1. Ti2OF5 (Imm2, orthorhombic), vanadium-for-titanium substitution, substituted fraction x = 1/8: hybrid DFT (HSE06) net spin moment of the cell 5 μB